Calculated properties

Within hybrid DFT (HSE06), the (110) surface of Ta2WMn in Fm-3m (6.6 Å film) is found to have a near-Fermi-level density of states (DOS, window half-width ≈ 0.2 eV) of 0.610 states/eV per atom, a near-EF spin polarization of -34.67 % and a largest atomic spin magnetic moment of 3.846 Bohr magnetons.